DFT results

r²SCAN+rVV10 predicts that F-43m InSb(100) on Fm-3m NaI(100) has a work of separation of 0.395 J/m², a shortest distance across of 3.23 Å and an interface dipole of 0.746 eV.